Computed values

| Crystal | Symmetry | Method | Bulk modulus B [GPa] |
|---|---|---|---|
| Cs4Sc3O6 | P-31m | DFT (r2SCAN) | 26 |